DFT results

r²SCAN run on Cu6SrSb4 (P-6, hexagonal) finished: interband ε2 (3 eV) = 17, interband ε2 (5 eV) = 6.7
r²SCAN run on Ru3RhAl4 (I4/mmm) finished: resistivity times mean free path along worst axis = 9.69 ×10⁻¹⁶ Ω m²
r²SCAN+rVV10 run on PaMgRb2Se4 (P2/m, monoclinic) finished: nearest neighbours (Mg–Se) = 2.83 Å, nearest neighbours (Pa–Se) = 2.84 Å, nearest neighbours (Rb–Se) = 3.37 Å
r²SCAN run on ZnAuMg2 (Cmcm, orthorhombic) finished: calculated band gap with spin-orbit coupling = 0.00 eV